crystal  case  theory  remark  thermochemical onset at 0 K [eV]
the gas-phase dissociative ionization e⁻ + RhF(CO)3 → RhF(CO)2⁺ + CO + 2 e⁻  -  PBE0-D3(BJ)//ωB97X-D3(BJ)  not checked against measurements  10.73
ionizing electron–GaH(NH2) collision producing GaH + NH2⁺ + 2e in the gas phase  -  r²SCAN-D4//ωB97X-D3(BJ)  not checked against measurements  13.36
ionizing electron–C5F10O collision producing CF3CFC(O)CF3 + CF3⁺ + 2e in the gas phase  parent molecule: perfluoro(3-methyl-2-butanone)  ωB97M-V//ωB97X-D3(BJ)  -  12.32
dissociative electron attachment to gas-phase InClBr2 yielding InBr2⁻ + Cl  -  ωB97M-V//ωB97X-D3(BJ)  not checked against measurements  0.36
Cl⁻ production by DEA to gas-phase ZrF2Cl with ZrF2 as the neutral fragment  -  PBE0-D3(BJ)//ωB97X-D3(BJ)  not checked against measurements; a ground state's spin is unsure  1.80
dissociative electron ionisation of isolated Co(OAc) (products: Co⁺, OAc, 2 e⁻)  -  CCSD(T)//ωB97X-D3(BJ)  not checked against measurements; spin-contaminated  11.42
electron-impact cracking of MoCl5(OH) gas to MoCl4(OH)⁺ + Cl + 2e⁻  -  ωB97M-V//ωB97X-D3(BJ)  not checked against measurements  10.21
gas-phase dissociative electron attachment e⁻ + YCl2(OMe) → YCl(OMe) + Cl⁻  -  ωB97M-V//ωB97X-D3(BJ)  not checked against measurements  1.78
electron-impact cracking of RuO3F2 gas to RuO2F2⁺ + O + 2e⁻  -  CCSD(T)//ωB97X-D3(BJ)  not checked against measurements; some of this molecule's thresholds have a large triples correction  12.79
the gas-phase ion-pair formation e⁻ + CO2 → CO⁺ + O⁻ + e⁻  -  CCSD(T)//ωB97X-D3(BJ)  not checked against measurements  17.95
gas-phase dissociative ionization e⁻ + BMe(NMe3) → BMe + NMe3⁺ + 2 e⁻  -  PBE0-D3(BJ)//ωB97X-D3(BJ)  not checked against measurements  8.19
Ti⁺ + F⁻ ion-pair channel in gas-phase electron–TiF collisions  -  r²SCAN-D4//ωB97X-D3(BJ)  not checked against measurements  9.40
formation of the POF⁺/F⁻ ion pair in electron collisions with free POF2 molecules  -  r²SCAN-D4//ωB97X-D3(BJ)  not checked against measurements  11.87
appearance of O⁺ from gaseous InO(OH) under electron impact (co-products: In(OH) + 2 e⁻)  -  PBE0-D3(BJ)//ωB97X-D3(BJ)  not checked against measurements  16.07
gas-phase dissociative electron attachment e⁻ + BH2(NMe2) → BH(NMe2)⁻ + H  -  PBE0-D3(BJ)//ωB97X-D3(BJ)  not checked against measurements  4.56
gas-phase dissociative electron attachment e⁻ + BMe2(OAc) → BMe2 + OAc⁻  -  r²SCAN-D4//ωB97X-D3(BJ)  not checked against measurements  2.36
the gas-phase dissociative ionization e⁻ + TaPhF4 → TaF4 + Ph⁺ + 2 e⁻  -  B2GP-PLYP-D3(BJ)//ωB97X-D3(BJ)  not checked against measurements  11.84
the gas-phase ion-pair formation e⁻ + SeHPh → SePh⁺ + H⁻ + e⁻  -  r²SCAN-D4//ωB97X-D3(BJ)  not checked against measurements  10.41
ionizing electron–TiCl2(NH2) collision producing TiCl2 + NH2⁺ + 2e in the gas phase  -  ωB97M-V//ωB97X-D3(BJ)  not checked against measurements  14.90
gas-phase ion-pair formation e⁻ + SiF3(dmae) → SiF3⁻ + dmae⁺ (rearranged) + e⁻  dmae: 2-dimethylaminoethoxo  ωB97M-V//ωB97X-D3(BJ)  not checked against measurements  7.95
ionizing electron–Si(NCO)4 collision producing Si(NCO)3 + NCO⁺ + 2e in the gas phase  -  r²SCAN-D4//ωB97X-D3(BJ)  not checked against measurements  16.80
appearance of F⁺ from gaseous PbF4 under electron impact (co-products: PbF3 + 2 e⁻)  -  CCSD(T)//ωB97X-D3(BJ)  not checked against measurements  20.53
Cl⁻ production by DEA to gas-phase BClBr with BBr as the neutral fragment  -  PBE0-D3(BJ)//ωB97X-D3(BJ)  not checked against measurements  0.33
gas-phase dissociative ionization e⁻ + MoO2Cl2(SMe2) → MoO2Cl(SMe2) + Cl⁺ + 2 e⁻  -  ωB97M-V//ωB97X-D3(BJ)  not checked against measurements  16.21
Pb⁻ formation from gaseous Pb(OH) by electron attachment with loss of neutral OH  -  r²SCAN-D4//ωB97X-D3(BJ)  not checked against measurements  2.18
appearance of F⁺ from gaseous CF3COF under electron impact (co-products: CF3CO + 2 e⁻)  parent molecule: trifluoroacetyl fluoride  B2GP-PLYP-D3(BJ)//ωB97X-D3(BJ)  this method's mean absolute error is over its lab check's limit  22.35
gas-phase dissociative ionization e⁻ + Ir(allyl)(CO)3 → Ir(CO)3 + allyl⁺ + 2 e⁻  -  B2GP-PLYP-D3(BJ)//ωB97X-D3(BJ)  not checked against measurements  11.03
gas-phase dissociative ionization e⁻ + ZnEt(CF3) → Zn(CF3) + C2H5⁺ + 2 e⁻  -  ωB97M-V//ωB97X-D3(BJ)  not checked against measurements  10.91
gas-phase dissociative electron attachment e⁻ + Zr(OiPr)3 → Zr(OiPr)2 + OiPr⁻  -  PBE0-D3(BJ)//ωB97X-D3(BJ)  not checked against measurements; a ground state's spin is unsure  3.50
gas-phase dissociative electron attachment e⁻ + Mo(C4H6) → Mo⁻ + 1,3-C4H6  ligand: butadiene  ωB97M-V//ωB97X-D3(BJ)  not checked against measurements; a ground state's spin is unsure  0.54
gas-phase dissociative ionization e⁻ + HfCpCl2 → HfCpCl⁺ + Cl + 2 e⁻  -  ωB97M-V//ωB97X-D3(BJ)  not checked against measurements  11.74
formation of the MoClI⁺/O⁻ ion pair in electron collisions with free MoOClI molecules  -  PBE0-D3(BJ)//ωB97X-D3(BJ)  not checked against measurements  13.39